First-principles data

cubic ReO3 (space group Pm-3m, cubic), tantalum atom occupying a rhenium lattice site, Ta doping level: 25% by r2SCAN meta-GGA => cell length a 3.798 Å, mean dopant–neighbour distance over the 6 closest atoms 1.951 Å